Simulation summary

crystal; space group; case; functional; heat of formation [eV per atom]
monoclinic CsAuSe3; C2/c; -; r2SCAN+rVV10; -0.56
Mg2CoWO6; R3; -; r2SCAN+U; -2.39
TaON; Pnma; -; HSE06; -1.76
orthorhombic KAuS2; Pmmm; spin-unpolarized; r²SCAN; -0.67
tetragonal ZrPd2Si2; I4/mmm; spin-unpolarized; PBE; -0.79
BaSrGa6Te8; R-3m; -; r2SCAN+rVV10; -0.78
Ta4W4NiSe; P4/nmm; -; r2SCAN+rVV10; -0.23
cubic LiRhCd2; Fm-3m; -; r²SCAN; -0.29